Calculated properties

Calculations on Co3Fe6Ge2Sn7 in P6/mmm, hexagonal with DFT (PBEsol) yield a shear modulus of elasticity of 73 GPa and a Young's modulus E of 185 GPa.
Calculations on CsTh2AsP2 in P-3m1 with r²SCAN+rVV10 yield a shear modulus of elasticity of 28 GPa and a Young's modulus E of 73 GPa.
With DFT (r2SCAN), we obtain for Fe2Ir2Mg in P4/nmm, tetragonal a shear modulus of elasticity of 75 GPa and a Young's modulus E of 188 GPa.
Calculations on Nb20Co3Pt6Al in P2/m with DFT (r2SCAN) yield a shear modulus of elasticity of 93 GPa and a Young's modulus E of 244 GPa.
With DFT (r2SCAN), we obtain for Zn2SiO4-III in Pnma a shear modulus of elasticity of 38 GPa and a Young's modulus E of 99 GPa.
With DFT (r2SCAN), we obtain for InMo4N2Pd in P2/m, monoclinic a shear modulus of elasticity of 87 GPa and a Young's modulus E of 233 GPa.
Calculations on Co7Si4Ti4 in P-4m2, tetragonal with DFT (r2SCAN) yield a shear modulus of elasticity of 109 GPa and a Young's modulus E of 278 GPa.
Calculations on Ba5LaP32Th25 in P2/m, monoclinic with DFT (r2SCAN) yield a shear modulus of elasticity of 48 GPa and a Young's modulus E of 121 GPa.